Computed values

1. LiSe4SiY [P21]: r2SCAN+rVV10 formation energy per atom -1.3 eV per atom
2. cubic Cl6Cs2CuSb: HSE06 hybrid DFT formation energy per atom -1.4 eV per atom
3. Br6MnZr [R3]: r2SCAN+U+rVV10 formation energy per atom -1.5 eV per atom
4. V2MoTc2Cl15 [C2]: r2SCAN+rVV10 formation energy per atom -1.4 eV per atom
5. IK3Na2Se4 [P63/mmc]: r2SCAN+rVV10 formation energy per atom -1.2 eV per atom
6. Ba3CdO9Os2 [P-3m1]: r2SCAN meta-GGA formation energy per atom -2.1 eV per atom
7. BLiMnO3 [Cc]: r2SCAN+U formation energy per atom -2.4 eV per atom
8. Br6MoV [P42/m]: r2SCAN meta-GGA formation energy per atom -1.0 eV per atom
9. Re3Os4Pd [P-6m2]: DFT (PBE) formation energy per atom 0.0 eV per atom
10. AsNaO5Tc [Pnma]: r2SCAN meta-GGA formation energy per atom -1.6 eV per atom
11. Br5MoTl3 [C2/m]: r2SCAN+U formation energy per atom -0.9 eV per atom
12. double perovskite Ba2CdWO6 [Fm-3m]: r2SCAN+U formation energy per atom -2.6 eV per atom
13. ZnMnTc2O6 [R3]: r2SCAN+U formation energy per atom -1.8 eV per atom
14. Au2Ba2BiSb [P-6m2]: r2SCAN meta-GGA formation energy per atom -1.0 eV per atom
15. Cs3Pb2RhTl2 [P4/mmm]: r2SCAN meta-GGA formation energy per atom -0.2 eV per atom
16. BSTa [P-3m1]: HSE06+D3 formation energy per atom -1.1 eV per atom